{"formula": "zinc thiogallate", "sg": "P1̄", "xc": "DFT-r2SCAN", "volume [Å³/atom]": 21.1}
{"formula": "SrSn₂Bi₂As₂", "sg": "R3̄m", "xc": "DFT-r2SCAN", "volume [Å³/atom]": 30.9}
{"formula": "Cu3As2", "sg": "C2/m", "xc": "r2SCAN+rVV10", "net moment [μB/atom]": 0.00}
{"formula": "CaLaO₂", "sg": "I4₁/amd", "xc": "DFT-r2SCAN", "net moment [μB/atom]": 0.00}